Computed values

Sc3Hf5P8 (R-3m)
functional: PET-OMat-S (machine-learned potential)
shear modulus (Hill average): 74.37 GPa
Young's modulus (Hill average): 186.0 GPa
elastic constant C11: 218.4 GPa
elastic constant C12: 62.90 GPa
elastic constant C13: 90.82 GPa
elastic constant C33: 190.9 GPa

In5N4P (R3m)
functional: PET-OMAD-S (machine-learned potential)
shear modulus (Hill average): 39.93 GPa
Young's modulus (Hill average): 106.8 GPa
elastic constant C11: 167.7 GPa
elastic constant C12: 84.48 GPa
elastic constant C13: 69.76 GPa
elastic constant C33: 202.4 GPa

W4Ta7Mo5 (P-43m)
functional: EAM (force field)
shear modulus (Hill average): 99.55 GPa
Young's modulus (Hill average): 261.7 GPa
highest zone-centre vibration of the computed cell: 234.2 cm⁻¹
energy of mixing from WMo3 and WTa3 in the Fm-3m structure: -36.31 meV/atom
Poisson's ratio (Hill average): 0.314
longitudinal speed of sound in a polycrystal: 4.869 km/s

Zr5VRu4 (P4/mmm)
functional: SevenNet-0 (machine-learned potential)
remark: not the ground state
shear modulus (Hill average): 26.21 GPa
Young's modulus (Hill average): 74.79 GPa
elastic constant C11: 209.7 GPa
elastic constant C12: 150.8 GPa
elastic constant C13: 150.1 GPa
elastic constant C33: 208.4 GPa

Fe4PdPt4 (I4/mmm)
functional: EAM (force field)
shear modulus (Hill average): 61.28 GPa
Young's modulus (Hill average): 168.2 GPa
elastic constant C11: 320.3 GPa
elastic constant C12: 127.9 GPa
elastic constant C13: 198.2 GPa
elastic constant C33: 306.6 GPa

Mg3ZnPt6Si2 (R3m)
functional: PET-OMAD-S (machine-learned potential)
shear modulus (Hill average): 33.82 GPa
Young's modulus (Hill average): 94.88 GPa
highest zone-centre vibration of the computed cell: 473.2 cm⁻¹
Poisson's ratio (Hill average): 0.403

GeCr2VSeS5 (P1)
functional: MACE-MPA-0 (machine-learned potential)
shear modulus (Hill average): 34.65 GPa
Young's modulus (Hill average): 88.76 GPa
highest zone-centre vibration of the computed cell: 283.9 cm⁻¹
energy of mixing from GeCr2VSe6 and GeCr2VS6 in the R3 structure: 10.20 meV/atom
Poisson's ratio (Hill average): 0.281
longitudinal speed of sound in a polycrystal: 5.191 km/s

ScAlO3 (P21/m)
functional: MACE-MPA-0 (machine-learned potential)
shear modulus (Hill average): 72.16 GPa
Young's modulus (Hill average): 184.9 GPa
Poisson's ratio (Hill average): 0.281
longitudinal speed of sound in a polycrystal: 8.519 km/s
transverse speed of sound in a polycrystal: 4.699 km/s
elastic Debye temperature: 677.4 K
observed: ScAlO3 (Pnma): longitudinal speed of sound = 9.25 km/s (polycrystal, bulk density 4.15 g/cm3); ScAlO3 (perovskite, Pnma): shear modulus = 140 GPa (isotropic aggregate), transverse speed of sound = 5.72 km/s (isotropic aggregate value)